{"compound": "Ba2IrO6", "space_group": "Fm-3m", "method": "SevenNet-l3i5 (machine-learned potential)", "formation energy [eV/atom]": -1.49}
{"compound": "Cu2Ni2Co3Ru", "space_group": "#2", "method": "vdW-DF2", "calculated band gap [eV]": 0.00}
{"compound": "IrSr3C3P2N", "space_group": "#6", "method": "r²SCAN", "K0 [GPa]": 34}
{"compound": "Pd", "space_group": "#166", "system": "(0001) surface plane, 20.4 Å film", "method": "r²SCAN", "average distance from each atom to its closest neighbor [Å]": 2.749, "slab thickness d between the centres of the outermost atoms [Å]": 18.27, "shortest interatomic contact [Å]": 2.749}
{"compound": "InZnF5", "space_group": "#15", "system": "Cl_F (site 1 of 3), 1 in 20", "method": "HSE06", "calculated largest energy gap near the Fermi level [eV]": 5.061, "calculated gap between the highest occupied and lowest unoccupied levels [eV]": 5.061}
{"compound": "CrCuBaS3", "space_group": "#11", "method": "r²SCAN", "remark": "doubtful", "mh* (harmonic average over directions) [m_e]": 0.951}
{"compound": "rutile RuO2", "system": "As_Ru, 1 in 8", "method": "HSE06", "energy of substitution [eV]": -0.36}
{"compound": "PtNbS4", "space_group": "#164", "system": "Br_S (next to 3 Nb), 1 in 16", "method": "OFR2", "DOS within ~0.4 eV of EF [states/eV per atom]": 0.325}
{"compound": "RuIr", "space_group": "P-6m2", "system": "(11-20) surface, 5.4 Å film", "method": "r²SCAN", "average distance from each atom to its closest neighbor [Å]": 2.521, "slab thickness d between the centres of the outermost atoms [Å]": 3.855, "shortest interatomic contact [Å]": 2.434}
{"compound": "BiSc6Se3", "space_group": "#11", "method": "PET-OMat-S (machine-learned potential)", "formation energy [eV/atom]": -1.05}
{"compound": "Si", "space_group": "#206", "system": "Ru_Si, 1 in 64", "method": "vdW-DF3-opt2", "remark": "doubtful: it includes the strain energy of another functional's geometry", "energy of substitution [eV]": 0.24}
{"compound": "beta-CrRbCl3", "system": "(100) surface plane, 18.0 Å film", "method": "HISS", "remark": "not the ground state", "VBM depth below vacuum [eV]": 5.88}